Simulation summary

silicon, Te-N pair (Te$_{\mathrm{Si}}$–N$_{\mathrm{i}}$), charge +1
functional: r2SCAN
remark: such values missed their lab check; one k-point can split like atoms by about 0.3 eV; the frozen core may make Si's shifts 10 to 20% too large
initial-state Si 2p binding-energy shift from the perfect crystal (one atom 1.1 Å from the defect's centre): 0.58 eV
initial-state Si 2p binding-energy shift from the perfect crystal (one atom 1.8 Å from the defect's centre): 0.10 eV
initial-state Si 2p binding-energy shift from the perfect crystal (mean over 2 atoms 2.9 Å from the defect's centre): 0.21 eV
initial-state Si 2p binding-energy shift from the perfect crystal (mean over 2 atoms 3.4 Å from the defect's centre): 0.08 eV
initial-state Si 2p binding-energy shift from the perfect crystal (mean over 2 atoms 3.6 Å from the defect's centre): 0.93 eV
initial-state Si 2p binding-energy shift from the perfect crystal (one atom 3.9 Å from the defect's centre): 0.22 eV

alpha-quartz silica (P3$_{2}$21, #154), S-O pair (S$_{\mathrm{O}}$–O$_{\mathrm{i}}$), charge 0
functional: r2SCAN
remark: such values missed their lab check; the frozen core may make Si's shifts 10 to 20% too large
initial-state Si 2p binding-energy shift from the perfect crystal (one atom 2.1 Å from the defect's centre): -0.15 eV
initial-state Si 2p binding-energy shift from the perfect crystal (one atom 2.7 Å from the defect's centre): -0.17 eV
initial-state Si 2p binding-energy shift from the perfect crystal (one atom 3.5 Å from the defect's centre, the lower in value of 2 sorts there): -0.08 eV
initial-state Si 2p binding-energy shift from the perfect crystal (one atom 3.5 Å from the defect's centre, the higher in value of 2 sorts there): 0.03 eV

β-Si3N4 (P63/m), S on N's site, charge +1, on the N site with 3 Si at 1.73 Å
functional: r2SCAN
remark: such values missed their lab check; the frozen core may make Si's shifts 10 to 20% too large
initial-state Si 2p binding-energy shift from the perfect crystal (mean over 3 atoms 2.1 Å from the defect's centre): 0.77 eV
initial-state Si 2p binding-energy shift from the perfect crystal (one atom 3.4 Å from the defect's centre): 0.58 eV

4H-SiC (P63mc), interstitial N next to interstitial O, 4H polytype, charge +1, on the C site with 4 Si at 1.89 Å
functional: r2SCAN
remark: such values missed their lab check; the frozen core may make Si's shifts 10 to 20% too large
initial-state Si 2p binding-energy shift from the perfect crystal (one atom 1.3 Å from the defect's centre): 0.66 eV
initial-state Si 2p binding-energy shift from the perfect crystal (mean over 2 atoms 2.5 Å from the defect's centre): 0.11 eV
initial-state Si 2p binding-energy shift from the perfect crystal (one atom 2.7 Å from the defect's centre): 1.02 eV
initial-state Si 2p binding-energy shift from the perfect crystal (one atom 3.1 Å from the defect's centre): 0.23 eV
initial-state Si 2p binding-energy shift from the perfect crystal (one atom 3.2 Å from the defect's centre): 0.50 eV
initial-state Si 2p binding-energy shift from the perfect crystal (mean over 2 atoms 3.7 Å from the defect's centre): 0.23 eV

sinoite (disilicon dinitride oxide), F-H pair (F$_{\mathrm{O}}$–H$_{\mathrm{i}}$), charge -2
functional: r2SCAN
remark: such values missed their lab check; the frozen core may make Si's shifts 10 to 20% too large
initial-state Si 2p binding-energy shift from the perfect crystal (one atom 1.0 Å from the defect's centre): -2.07 eV
initial-state Si 2p binding-energy shift from the perfect crystal (one atom 1.9 Å from the defect's centre): -2.22 eV
initial-state Si 2p binding-energy shift from the perfect crystal (mean over 2 atoms 3.2 Å from the defect's centre): -1.48 eV
initial-state Si 2p binding-energy shift from the perfect crystal (one atom 3.3 Å from the defect's centre): -1.51 eV

ZrSiO4 (I41/amd), vacancy of Zr, charge -4
functional: r2SCAN
remark: such values missed their lab check; the frozen core may make Si's shifts 10 to 20% too large
initial-state Si 2p binding-energy shift from the perfect crystal (mean over 2 atoms 3.0 Å from the defect's centre): -1.50 eV
initial-state Si 2p binding-energy shift from the perfect crystal (mean over 2 atoms 3.7 Å from the defect's centre): -1.39 eV